DFT results

At the GGA-PBEsol level, the Mo_W defect in WFePt2 [P4/mmm] (1 out of 8) shows a lattice constant a of 2.716 Å, a lattice constant c of 7.734 Å, a mean distance from the doped site to its 12 nearest neighbours of 2.747 Å and a change in volume per atom of -0.179 %.
According to r²SCAN, HfNb2N3 [P-6m2] has a density of states within about 0.4 eV of the Fermi level of 0.278 states/eV per atom.
According to HSE06, the (11-20) facet of Rb2K2CdP2 [R-3m] (14.5-Å-thick slab) has a surface energy of 0.26 J/m2.
At the r²SCAN level, the (010) facet of K2BaCd2Te4 [C2/m] (9.2-Å-thick slab) (remark: doubtful: it includes the strain energy of another functional's geometry) shows a surface energy of 0.42 J/m2.
According to LDA, the C_i^{×} defect in Si11C [P-4m2] (48 atoms per supercell) has a density of states within about 0.4 eV of the Fermi level of 0.125 states/eV per atom.
At the HSE06 level, the Tl_Hg defect in HgGaAlS3Se [P1] (1 out of 5) shows a calculated widest gap near the Fermi level of 1.277 eV, a calculated gap between filled and empty levels of 0.438 eV, a net spin moment of the cell of 1 μB and a largest spin moment on one atom of 0.220 μB.
According to GGA-PBEsol, a (100) surface slab of MoAlSb (roughly 9 Å in thickness, outermost Al sites occupied by Tl) has a density of states within about 0.2 eV of the Fermi level of 0.726 states/eV per atom.
At the HSE06+D3 level, a free-standing 2D crystal of hafnium tungstate (HfW2O8) [P-3m1] (3L) shows a calculated smallest direct gap of 5.351 eV.
According to r²SCAN, a (110) film of Pd2InAl (about 9 Å thick, with Ga for the outermost Al) has a work function of 4.60 eV.
According to HSE06, the Cu_Ge defect (site 3 of 3) in triclinic CaGe2O5 (1 out of 8) has a calculated widest gap near the Fermi level of 2.159 eV, a calculated gap between filled and empty levels of 1.616 eV, a net spin moment of the cell of 3 μB and a largest spin moment on one atom of 1.010 μB.
At the r²SCAN level, the Fe_Co defect (site 5 of 7) in Co7NiSiGe3 [Pm] (1 out of 14) shows a lattice constant a of 4.972 Å, a lattice constant b of 3.808 Å, a lattice constant c of 7.132 Å, a mean distance from the doped site to its 13 nearest neighbours of 2.583 Å and a change in volume per atom of 0.874 %.
At the HSE06 level, the (110) facet of LiZrRhPb [F-43m] (9.2-Å-thick slab) shows a calculated smallest direct gap of 0.312 eV.